## monoclinic Ga2O3, indium on the gallium site complexed with interstitial oxygen (In(Ga)–O(i)), charge -1, spin 1/2, on the Ga site with 6 O at a mean 2.00 Å, about C1 symmetry, nucleus: O with 2 Ga at 2.02 to 2.10 Å, 2 O at 2.15 to 2.16 Å and 1 In at 2.29 Å, part of the defect and with the most spin
HSE06 results
remark: this charge is never the stable one
¹⁷O principal hyperfine coupling constant (smallest in magnitude): 73.2 MHz
intermediate-magnitude principal value of the ¹⁷O hyperfine tensor: 74.0 MHz
oxygen-17 hyperfine interaction tensor eigenvalue farthest from zero: -262 MHz
core spin-polarisation contribution to A_iso(¹⁷O): 97.9 MHz

## monoclinic ZrO2 (space group P21/c), Ga on Zr's site, charge +1, spin 1, about C1 symmetry, nucleus: O with 2 Zr at 2.06 to 2.11 Å and 1 O at 2.32 Å, 3.04 Å from the atom with the most spin
HSE06 results
remark: a lower, rearranged state exists
¹⁷O principal hyperfine coupling constant (smallest in magnitude): 30.6 MHz
intermediate-magnitude principal value of the ¹⁷O hyperfine tensor: 32.0 MHz
oxygen-17 hyperfine interaction tensor eigenvalue farthest from zero: -130 MHz
core spin-polarisation contribution to A_iso(¹⁷O): 46.5 MHz

## monoclinic HfO2 (space group P21/c), lutetium on the hafnium site complexed with zirconium on the hafnium site (LuHf–ZrHf), charge 0, spin 1/2, about C1 symmetry, nucleus: O with 2 Hf at 2.11 to 2.21 Å and 1 Lu at 2.25 Å, with the most spin
HSE06 results
¹⁷O principal hyperfine coupling constant (smallest in magnitude): 75.4 MHz
intermediate-magnitude principal value of the ¹⁷O hyperfine tensor: 76.3 MHz
oxygen-17 hyperfine interaction tensor eigenvalue farthest from zero: -283 MHz
core spin-polarisation contribution to A_iso(¹⁷O): 101 MHz

## argutite (GeO2), rhodium on the germanium site (RhGe), charge +1, spin 1, about D2h symmetry, nucleus: O with 3 Ge at 1.88 to 1.90 Å, 3.92 Å from the atom with the most spin, mean of 8 alike
HSE06 results
¹⁷O principal hyperfine coupling constant (smallest in magnitude): 0.10 MHz
intermediate-magnitude principal value of the ¹⁷O hyperfine tensor: 0.17 MHz
oxygen-17 hyperfine interaction tensor eigenvalue farthest from zero: -1.85 MHz
core spin-polarisation contribution to A_iso(¹⁷O): 0.42 MHz

## HfSiO4 (space group I41/amd), B on Si's site next to F on O's site, charge -1, spin 1/2, about Cs symmetry, nucleus: O with 1 B at 1.46 Å and 2 Hf at 2.09 to 2.21 Å, 1.46 Å from the atom with the most spin, mean of 2 alike
HSE06 results
remark: this charge is never the stable one
¹⁷O principal hyperfine coupling constant (smallest in magnitude): -22.7 MHz
intermediate-magnitude principal value of the ¹⁷O hyperfine tensor: -23.2 MHz
oxygen-17 hyperfine interaction tensor eigenvalue farthest from zero: -39.2 MHz
core spin-polarisation contribution to A_iso(¹⁷O): 3.15 MHz

## sapphire (Al2O3), carbon on the aluminum site complexed with lanthanum on the aluminum site (CAl–LaAl), charge -2, spin 1/2, about C1 symmetry, nucleus: O with 4 Al at 1.84 to 1.99 Å, 2.37 Å from the atom with the most spin
HSE06 results
¹⁷O principal hyperfine coupling constant (smallest in magnitude): -18.2 MHz
intermediate-magnitude principal value of the ¹⁷O hyperfine tensor: -18.4 MHz
oxygen-17 hyperfine interaction tensor eigenvalue farthest from zero: -36.6 MHz
core spin-polarisation contribution to A_iso(¹⁷O): 4.43 MHz

## bixbyite In2O3, hafnium on the indium site complexed with an indium-site vacancy (HfIn–VIn), charge -1, spin 1/2, on the In site with 6 O at a mean 2.18 Å and the In site with 6 O at a mean 2.19 Å, about C1 symmetry, nucleus: O with 4 In at 2.14 to 2.27 Å, 2.67 Å from the atom with the most spin
HSE06 results
remark: this charge is never the stable one
¹⁷O principal hyperfine coupling constant (smallest in magnitude): 3.41 MHz
intermediate-magnitude principal value of the ¹⁷O hyperfine tensor: 3.78 MHz
oxygen-17 hyperfine interaction tensor eigenvalue farthest from zero: -18.6 MHz
core spin-polarisation contribution to A_iso(¹⁷O): 5.96 MHz

## ZrHfO4 (space group Pc), gold on the hafnium site (AuHf), polar orthorhombic phase, Hf and Zr in alternate (001) planes, charge -2, spin 1/2, about C1 symmetry, nucleus: O with 1 Hf at 2.14 Å, 2 Zr at 2.15 to 2.23 Å and 1 Au at 2.24 Å, 2.24 Å from the atom with the most spin
HSE06 results
¹⁷O principal hyperfine coupling constant (smallest in magnitude): -39.0 MHz
intermediate-magnitude principal value of the ¹⁷O hyperfine tensor: -39.1 MHz
oxygen-17 hyperfine interaction tensor eigenvalue farthest from zero: -83.9 MHz
core spin-polarisation contribution to A_iso(¹⁷O): 12.0 MHz